Simulation summary

At the LAK on r2SCAN geometries level, an O atom (bonded to 1 In and 2 Ga; 2.08 Å from the defect) at interstitial H (charge -1; as a hydroxyl; nearest metals Ga at 2.4 Å, In at 2.7 Å, Ga at 2.7 Å, In at 2.9 Å and Ga at 3.2 Å) in melt-quenched amorphous InGaZnO4 (quench rate 3 K/ps) (remark: such values missed their lab check; a learned potential made the glass; it may ionize in a larger cell; metals trap two of the electrons, and in HSE06 such forms are almost never as stable as charge +1) shows a ¹⁷O C_Q of 4.38 MHz.